We ran r2SCAN meta-GGA on the neutral point defect V(Si) in Ge7Si (R3) (32-atom cell) and found that its density of states N(E) averaged over approximately E_F ± 0.4 eV is 0.192 states/eV per atom. When a (001) film of NaHg (about 8 Å thick, with Pb for the outermost Hg) is calculated with DFT (PBE), the calculated E_gap is 0.0 eV.